{"formula": "CrI6Sb", "sg": "C2", "xc": "r2SCAN+U+rVV10", "depth of the opposite-spin VBM below the overall VBM [eV]": 0.12, "onset of opposite-spin states above the bottom of the conduction band [eV]": 1.59}
{"formula": "Ca5Sn2Te2", "sg": "Cmce", "xc": "r2SCAN+rVV10", "single-crystal elastic constant C44 [GPa]": 30.2, "single-crystal elastic constant C55 [GPa]": 28.9, "single-crystal elastic constant C66 [GPa]": 21.1}
{"formula": "Fe3Ta2V", "sg": "P63/mmc", "xc": "r2SCAN", "shear modulus [GPa]": 105, "modulus of elasticity in tension [GPa]": 268, "transverse contraction ratio": 0.28, "density [g/cm3]": 11.7, "bulk modulus [GPa]": 205, "universal anisotropy index (5G_V/G_R + K_V/K_R − 6)": 0.14}
{"formula": "Ba2O6RhSr", "sg": "Fm-3m", "xc": "r2SCAN", "V/N [Å3/atom]": 15.6}
{"formula": "Ga4Ir5Ni", "sg": "P4/mmm", "xc": "r2SCAN", "ε″ (interband, 0.5 eV)": 35, "ε″ (interband, 0.75 eV)": 26, "ε″ (interband, 1 eV)": 26, "ε″ (interband, 1.25 eV)": 32, "ε″ (interband, 1.5 eV)": 26, "ε″ (interband, 2 eV)": 21}
{"formula": "Ni2TeTh2", "sg": "C2/m", "xc": "r2SCAN", "theoretical electronic band gap E_g with SOC included [eV]": 0.00}
{"formula": "LiLa2OsO6", "sg": "P21/c", "xc": "r2SCAN shifted to the HSE06 gap", "theoretical energy difference ΔE (absorption onset minus band gap) [eV]": 0.29, "direct absorption onset at α = 10 μm⁻¹ [eV]": 2.83, "direct absorption coefficient at 589 nm [per μm]": 0.00, "ideal solar cell efficiency for a 0.5 μm thick absorber with direct absorption only [%]": 7.7}
{"formula": "Er5Ni2Te2", "sg": "Cmcm", "xc": "r2SCAN", "single-crystal elastic constant C44 [GPa]": 36.3, "single-crystal elastic constant C55 [GPa]": 23.3, "single-crystal elastic constant C66 [GPa]": 34.7}